First-principles data

At the DFT (PBE) level, a neutral Va_Zn center in C15 HfZn₂ (24 atoms/cell) shows a mean outward shift of the defect site's first shell of neighbours of -0.077 Å and a largest shift of a host atom of 0.082 Å.
At the DFT (PBEsol) level, a neutral Va_C center (6-fold site) in rhombohedral aluminum carbide (+1.5% biaxial strain in the (0001) plane, 49-atom supercell) shows a mean outward shift of the defect site's first shell of neighbours of 0.055 Å and a largest shift of a host atom of 0.098 Å.
According to DFT (PBEsol), a neutral Si_C center in Si₂CGe [P3m1, No. 156] (36 atoms/cell) has a mean outward shift of the defect site's first shell of neighbours of 0.309 Å and a largest shift of a host atom of 0.346 Å.
According to DFT (PBEsol), a neutral Va_Al center in GaAlP₂ [R3m, No. 160] (28 atoms/cell) has a mean outward shift of the defect site's first shell of neighbours of -0.167 Å and a largest shift of a host atom of 0.191 Å.
At the DFT (PBE) level, a neutral Sb vacancy (site 2 of 3) in BaSrPt2Sb6 [C2] (30-atom cell) shows a mean outward shift of the defect site's first shell of neighbours of -0.021 Å and a largest shift of a host atom of 0.328 Å.
At the DFT (PBE) level, a neutral Ge_Si center (site 7 of 11) in GeSi₁₁ [Cm, No. 8] (36 atoms/cell) shows a mean outward shift of the defect site's first shell of neighbours of 0.042 Å and a largest shift of a host atom of 0.045 Å.
According to DFT (PBEsol), a neutral In vacancy in Cu3In2AlO6 [C2/m] (36-atom cell) has a mean outward shift of the defect site's first shell of neighbours of 0.162 Å and a largest shift of a host atom of 0.261 Å.
According to DFT (r2SCAN), a neutral Va_O center (next to 3 Mg and 3 Zn) in Mg₅Zn₂O₇ [C2/m, No. 12] (56 atoms/cell) has a mean outward shift of the defect site's first shell of neighbours of -0.058 Å and a largest shift of a host atom of 0.412 Å.